Computed values

With HSE06 ΔSCF on r2SCAN+rVV10 geometries, we obtain for a C atom (bonded to H, 2 C and Sc; C-C 1.42 to 1.43 Å, C-Sc 2.43 Å) of intact adsorbed ScCp3 on α-cristobalite SiO2(101) with 4.9 single silanols per nm² (coverage 0.61 per nm²) (remark: its lab check passed, but had no case like this; partly dissociated, with a bond stretched by over 18%) a core-level C 1s binding energy (from the vacuum level of the adsorbate-free surface, calibrated to one measured line) of 288.47 eV.